r²SCAN+rVV10 predicts that non-crystalline Te-S-Ge-Si (18 at.% S, 11 at.% Ge and 6 at.% Si, balance Te) (remark: a learned potential made the glass) has a mass density of 4.751 g/cm³, a Young's modulus of 15.5 GPa, an average coordination number of 2.45, an average bond length of 2.578 Å and a ΔE<sub>form</sub> of -0.0610 eV atom⁻¹.